Task: estimate the HSE06 ΔSCF on r²SCAN+rVV10 geometries result for a surface N atom (bonded to 3 Al, and to In of the adsorbate; level with the adsorbate-free surface's top heavy atom; one of 2 alike) beside reacted InMe3 (split into CH3In (on N) and 2 × CH3 (on Al)) on bare AlN(10-10) (coverage 1.08 per nm²) (remark: its lab check passed, but had no case like this; other products may be lower).
Answer: core-level N 1s binding energy (from the vacuum level of the adsorbate-free surface, calibrated to one measured line) 400.94 eV and core-level N 1s binding-energy shift (relative to the substrate's own line) -0.19 eV

Task: estimate the optB88-vdW//rev-vdW-DF2 result for the loss of I from Al(N(CH₃)₂)I* forming Al(N(CH₃)₂)* and I* over Al₃Ti(110) (Al-terminated) (remark: the same calculation in rev-vdW-DF2 missed its lab check).
Answer: activation barrier from the adsorbed reactant 1.01 eV